Simulation summary

[r2SCAN] monoclinic Ca4Bi4O8IBr3 (Cm, no. 8), -0.5% biaxial strain in the (010) plane (remark: doubtful: the k-points may have missed a band edge, or a crossing of bands): electron effective mass = 0.65 m_e
[r2SCAN] hexagonal gadolinium sesquioxide (remark: doubtful): electron effective mass = 0.73 m_e
[r2SCAN+D3(BJ)] Cd5SeTe4 (I-4), +6.75% shear strain between [110] and [001]: electron effective mass = 0.09 m_e
[r2SCAN] pyrite-type platinum dinitride, +1.6% biaxial strain in the (001) plane: electron effective mass = 0.49 m_e
[HSE06] chalcopyrite-type CuPN2, +1.6% biaxial strain in the (100) plane, other dimensions held: electron effective mass = 0.38 m_e
[HSE06] tetragonal SrAg2S2 (I4_1/amd, no. 141), +1.5% uniaxial strain along [100], other dimensions held: electron effective mass = 0.28 m_e
[TM] trigonal BeZn2Se2Te (P3m1, no. 156), +0.75% biaxial strain in the (10-10) plane: electron effective mass = 0.14 m_e
[mBEEF] K2CdTiO4 (I-4), +2.25% shear strain between [001] and [110]: electron effective mass = 0.73 m_e